First-principles data

Al1 Au1 Be2 O4 (space group P-3m1, trigonal)
functional: DFT (r2SCAN)
total magnetic moment per atom: 0.0 μ_B/atom